{"formula": "monoclinic HfO2", "case": "O_i-H_i pair, net spin 1 μB at charge -2 and 0 μB at charge -3, in a metastable form at charge -3", "xc": "HSE06 + one-dimensional multiphonon theory", "remark": "one charge is never the lowest (negative U); the pair isn't bound at some charges; the carrier moves to other atoms on the way, and a lower barrier may exist; one vibration describes it poorly; the host also self-traps holes; other routes probably dominate; such values missed their lab check badly, and real capture can be far faster", "direct MPE hole capture cross section at 300 K (initial charge -3) [cm²]": 1.9e-17, "direct MPE hole capture cross section at 150 K (initial charge -3) [cm²]": 1.4e-17, "direct MPE hole capture cross section at 450 K (initial charge -3) [cm²]": 3.7e-17, "hole capture coefficient Cp at 300 K by direct multiphonon capture, initial charge state -3 [cm³/s]": 1.2e-10, "Ea(σp) near 300 K, q = -3 before capture [eV]": 0.03}
{"formula": "ZrHfO4", "sg": "Pc", "case": "V_O-Mg_Hf pair, on the O site with 2 Hf + 1 Zr neighbours at a mean 2.11 Å, net spin 1 μB at charge +1 and 0 μB at charge 0", "xc": "r2SCAN + one-dimensional multiphonon theory with HSE06 coupling", "remark": "one charge is never the lowest (negative U); the host also self-traps holes; from an extrapolated curve; such values missed their lab check badly, and real capture can be far faster", "direct MPE hole capture cross section at 300 K (initial charge 0) [cm²]": 1e-17}